HSE06 predicts that oxygen vacancy (V_O) in the vicinity of the SiO₂/Si(110) interface (0.6 Å deep in the a-SiO₂ layer measured from interface 2, bonded to 2 Si) (remark: one site in one model; one charge is only metastable; not converged with the cell's size; this method missed its lab check) has an E(+2/+1) − EV, with EV of Si of -0.04 eV, a separation of the Si conduction-band bottom from the +2/+1 charge-state transition level, E_CBM − ε of 1.16 eV, a thermodynamic charge-state transition energy (+2/+1) measured from the valence band top of amorphous SiO₂ of 3.56 eV, a trap depth below the conduction band of amorphous SiO₂, +2/+1 transition of 3.91 eV, an E(+2/0) − EV, with EV of Si of -1.29 eV and a separation of the Si conduction-band bottom from the +2/0 charge-state transition level, E_CBM − ε of 2.42 eV.